A N-on-O substitution (N(O)) (2-fold site) in Li2MgO8P2Pb in P-3, no. 147 (12.5% N substitution) was studied in MS2, where its total magnetic moment per cell equals 1 μ_B and its maximum local spin moment equals 0.568 μ_B.